Simulation summary

Calculations on Mg2SnO4 (magnesium orthostannate) (No. 55) with r2SCAN meta-GGA yield a calculated smallest direct gap of 3.735 eV.
Calculations on YSc3In2N6 (No. 10) with SevenNet-0+D3(BJ) (machine-learned potential) (remark: without LO-TO splitting) yield a highest zone-center phonon of 589 cm⁻¹.
With r2SCAN+D4, we obtain for AuCa (No. 63) a volume of 27.8 Å³ per atom.
Calculations on MgY3N (Pm-3m) (+1.5% biaxial strain in the (001) plane) with HSE06 hybrid DFT yield a calculated band gap of 0.00 eV.
Calculations on RuTeF (No. 156) with rVV10 yield an elastic constant C12 of 54.23 GPa, an elastic constant C13 of 39.42 GPa, an elastic constant C33 of 61.68 GPa, an elastic constant C44 of 17.56 GPa, a largest spin moment on one atom of 0.938 μB and a Poisson's ratio (Hill average) of 0.383.
With MS2, we obtain for WMoRhCu (No. 47) a density of states within about 0.2 eV of the Fermi level of 0.915 states/eV per atom and a mean Fermi velocity of 3.635 10⁵ m/s.
Calculations on Pd2In3 (P-3m1) with DFT (PBEsol) yield a phonon-limited resistivity at 300 K of 9.1 μΩ cm.
Calculations on MgCd2Zn2S5 (Imm2) (-0.5% biaxial strain in the (001) plane) with DFT (PBEsol) yield a lowest optical phonon at the zone centre (negative if imaginary) of 42.31 cm⁻¹.